Simulation summary

rev-vdW-DF2 run on dissociation of adsorbed TiI3 into adsorbed TiI2 and an adsorbed I atom on Al-terminated γ-TiAl(110) (remark: this method missed its lab check) finished: transition-state energy relative to the adsorbed reactant = 0.32 eV
optB88-vdW//rev-vdW-DF2 run on bond scission of adsorbed CH2NC that gives CH2* and CN* on the Si-terminated (111) surface of NiSi2 (remark: the same calculation in rev-vdW-DF2 missed its lab check) finished: transition-state energy relative to the adsorbed reactant = 0.93 eV
RPBE//rev-vdW-DF2 run on the reaction Si2H6* → 2 SiH3* on Rh(111) precovered with 6.0 Cl per nm², 1.01 nm² cell (remark: it may split as it lands; the path may rise further; only an estimate, as no saddle converged; further bonds break past the saddle; the reactant is unbound in this method, so this means little; the top lies below the separated reactants or products) finished: transition-state energy relative to the adsorbed reactant = -0.01 eV
r2SCAN+rVV10//rev-vdW-DF2 run on Si3H8(ads) → SiH3SiH2SiH2(ads) + H(ads) on hexagonal MoSi2(10-11) (Si termination) (remark: the same calculation in rev-vdW-DF2 missed its lab check; the saddle has no imaginary mode on a rigid slab; the saddle is mainly another motion than the bond's breaking) finished: transition-state energy relative to the adsorbed reactant = 0.30 eV, apparent activation energy relative to the gas-phase reactant = -0.19 eV
r2SCAN+rVV10//rev-vdW-DF2 run on dissociation of adsorbed HCl into Cl* and H* on Ru(0001) at a Cl precoverage of 7.9 nm⁻², 1.02 nm² cell (remark: the same calculation in rev-vdW-DF2 missed its lab check on clean surfaces' barriers) finished: transition-state energy relative to the adsorbed reactant = 0.42 eV, reverse reaction barrier with respect to separately adsorbed products = 0.69 eV, apparent activation energy relative to the gas-phase reactant = 0.25 eV
optB88-vdW//rev-vdW-DF2 run on reaction MoCp2* → Mo(Cp)* + (Cp)* on Mo(111) (remark: the same calculation in rev-vdW-DF2 missed its lab check) finished: transition-state energy relative to the adsorbed reactant = 0.55 eV
optB88-vdW//rev-vdW-DF2 run on reaction IrO(MeCp)* → Ir(MeCp)* + O* on Ir(111) (remark: the same calculation in rev-vdW-DF2 missed its lab check) finished: transition-state energy relative to the adsorbed reactant = 0.43 eV
RPBE//rev-vdW-DF2 run on decomposition of surface-bound Ti(CH3)Cl2 to surface-bound TiCl2 and CH3 on silicon-terminated C54-TiSi2(111) (remark: a pose that displaces a surface atom is lower; the top lies below the separated reactants or products) finished: transition-state energy relative to the adsorbed reactant = -0.36 eV
rev-vdW-DF2 run on reaction hfac* → CF3CCHC(CF3)O* + O* on Al-terminated θ-CuAl2(001), hfac: hexafluoroacetylacetonate (remark: this method missed its lab check; the surface itself rearranges) finished: transition-state energy relative to the adsorbed reactant = 0.22 eV
RPBE//rev-vdW-DF2 run on NH* → H* + N* on Si/Ti-terminated Ti5Si3(0001) (remark: its magnetic state may differ from rev-vdW-DF2's; the program warned about an electronic state) finished: transition-state energy relative to the adsorbed reactant = 1.04 eV
rev-vdW-DF2 run on surface reaction CH3C(CH2)OH_ads → CH3C(CH)OH_ads + H_ads on CoAl(110), Al/Co termination (remark: this method missed its lab check) finished: transition-state energy relative to the adsorbed reactant = 0.23 eV, apparent activation energy relative to the gas-phase reactant = -1.34 eV
optB88-vdW//rev-vdW-DF2 run on elementary step cyclo[C(C)CCHCHCH]_ads → CHCHCHC(C)C_ads at the Ni/Si-terminated NiSi(111) surface (remark: the same calculation in rev-vdW-DF2 missed its lab check; the surface itself rearranges) finished: transition-state energy relative to the adsorbed reactant = 1.73 eV
r2SCAN+rVV10//rev-vdW-DF2 run on Ta(NH3)I* → Ta(NH3)* + I* on the N-terminated ε-TaN(10-11) surface (remark: the same calculation in rev-vdW-DF2 missed its lab check) finished: transition-state energy relative to the adsorbed reactant = 0.23 eV
RPBE//rev-vdW-DF2 run on Cl-transfer step from adsorbed SiHCl to the Cu(111) surface, SiHCl* → SiH* + Cl* finished: transition-state energy relative to the adsorbed reactant = 0.54 eV